Computed values

DFT (r2SCAN) run on orthorhombic Sn₂Al₃Y₃ (Cmcm, #63) finished: E_form = -0.56 eV/atom
DFT (r2SCAN) run on tetragonal Al₆GaCu (P4/mmm, #123) finished: E_form = 0.01 eV/atom
DFT (r2SCAN) run on monoclinic zinc orthoborate (Zn₃(BO₃)₂) (C2/c, #15) finished: E_form = -2.08 eV/atom
DFT (r2SCAN) run on rhombohedral Ru₃La₁₁C₁₈ (R3̄, #148) finished: E_form = -0.38 eV/atom
DFT (r2SCAN) run on SrCo2Al9 (I41/amd) finished: E_form = -0.31 eV/atom
r²SCAN+rVV10 run on monoclinic C₁₀H₈I₂N₂Zn (C2/c, #15) finished: E_form = -0.10 eV/atom
DFT (r2SCAN) run on orthorhombic In₆ZnMg₅ (Immm, #71) finished: E_form = -0.09 eV/atom
DFT (r2SCAN) run on tetragonal Ga₂Mn₆N (P4/mmm, #123) finished: E_form = -0.29 eV/atom
DFT (r2SCAN) run on trigonal PmCs₃Sb₂O₆ (P3̄m1, #164) finished: E_form = -2.11 eV/atom
r²SCAN+rVV10 run on Tl2SrCaCl6 (R3) finished: E_form = -2.17 eV/atom
r²SCAN+U run on orthorhombic Mn₂TbBaO₆ (Cmmm, #65) finished: E_form = -2.75 eV/atom
DFT (r2SCAN) run on hexagonal Ni₁₂Ca₂Ge₇ (P6̄, #174) finished: E_form = -0.39 eV/atom
r²SCAN+rVV10 run on triclinic C₁₄H₁₄O₆ (P1̄, #2) finished: E_form = -0.36 eV/atom
DFT (r2SCAN) run on monoclinic Pt₅Rh₂Mo₂ (C2/m, #12) finished: E_form = -0.28 eV/atom
r²SCAN+rVV10 run on triclinic C₁₄H₃₂B₂MnO₁₈ (P1̄, #2) finished: E_form = -0.85 eV/atom
DFT (r2SCAN) run on orthorhombic CrMnCa₂N₄ (Pmmn, #59) finished: E_form = -0.93 eV/atom
DFT (r2SCAN) run on orthorhombic Al₃Ga₂Ba₃ (Cmcm, #63) finished: E_form = -0.38 eV/atom
DFT (r2SCAN) run on orthorhombic RhPt₂CuO₆ (Cmmm, #65) finished: E_form = -0.67 eV/atom
DFT (r2SCAN) run on tetragonal Rh₄NiCa₂As₃ (P4̄m2, #115) finished: E_form = -0.76 eV/atom
r²SCAN+U run on monoclinic Fe₈SiO₁₂ (P2₁/m, #11) finished: E_form = -1.83 eV/atom
DFT (r2SCAN) run on NaNiUS3 (Cmcm) finished: E_form = -1.40 eV/atom
r²SCAN+rVV10 run on C12H14I2N2 (P21/c) finished: E_form = -0.07 eV/atom
DFT (r2SCAN) run on In (Fm-3m) finished: E_form = 0.00 eV/atom
r²SCAN+rVV10 run on monoclinic FeCoSe₄ (P2/m, #10) finished: E_form = -0.28 eV/atom
DFT (r2SCAN) run on Ba3Ga2SnSi (Imm2) finished: E_form = -0.64 eV/atom
DFT (r2SCAN) run on WMn8Ru3 (P3m1) finished: E_form = 0.09 eV/atom
DFT (r2SCAN) run on monoclinic RuK₂Cl₂F₄ (C2/m, #12) finished: E_form = -2.23 eV/atom
DFT (r2SCAN) run on Ta4CoGe (P4/mcc) finished: E_form = -0.30 eV/atom
DFT (r2SCAN) run on Mg4InGa3 (P4/mmm) finished: E_form = -0.10 eV/atom
DFT (r2SCAN) run on monoclinic TcPb₂F₈ (C2/m, #12) finished: E_form = -2.55 eV/atom
DFT (r2SCAN) run on orthorhombic Al₁₁Mg₃ (Immm, #71) finished: E_form = 0.07 eV/atom
DFT (r2SCAN) run on CoNi2InC (P4/mmm) finished: E_form = 0.00 eV/atom